Calculated properties

| Crystal | Method | Remark | Result |
|---|---|---|---|
| I4/mmm Ba₄As₂O (001) on top of Fm-3m SrO (100) | r²SCAN+rVV10 | - | W_sep 0.526 J/m^2; shortest distance across the interface 2.71 Å; interface dipole barrier 0.762 eV |
| Si0.875Sn0.125/Si on Si0.875Sn0.125(001) | HSE06 + SOC | - | valence band discontinuity ΔEv (positive if higher in the first layer) 0.162 eV; calculated energy gap of the first layer 0.829 eV; calculated energy gap of the second layer 0.708 eV |
| InAs₀.₉₃₇₅Sb₀.₀₆₂₅/GaSb heterojunction on GaSb(001) | HSE06 + SOC | - | conduction band discontinuity ΔEc (positive if higher in the second layer) 0.876 eV; valence band discontinuity ΔEv (positive if higher in the first layer) -0.495 eV; calculated energy gap of the first layer 0.208 eV; calculated energy gap of the second layer 0.589 eV |
| P6₃/mmc InGaO₃ (0001) deposited on P6₃mc ZnO (0001)A | r²SCAN+rVV10 with HSE06 band edges | - | valence band discontinuity ΔEv (positive if higher in the film) -0.288 eV; conduction band discontinuity ΔEc (positive if higher in the film) 0.487 eV |
| Pm-3m YZn(110) on R-3m KLaTe2(10-14) | r²SCAN+rVV10 with HSE06 band edges | this method failed a lab check: a barrier's change between two metals on one substrate | electron injection barrier 0.321 eV; hole injection barrier 1.64 eV |
| P6₃/mmc GaSe (0001) on top of Fd-3m Si (111) | r²SCAN+rVV10 | - | shortest distance across the interface 3.39 Å |
| P6₃mc ZnO (11-20) deposited on R-3 CaPtF₆ (01-12) | r²SCAN+rVV10 with HSE06 band edges | - | valence band discontinuity ΔEv (positive if higher in the film) 1.71 eV; conduction band discontinuity ΔEc (positive if higher in the film) -0.413 eV |
| Fm-3m PbS (100) deposited on P4/nmm SrHBr (001) | r²SCAN+rVV10 with HSE06 band edges | - | valence band discontinuity ΔEv (positive if higher in the film) 2.51 eV; conduction band discontinuity ΔEc (positive if higher in the film) -1.82 eV |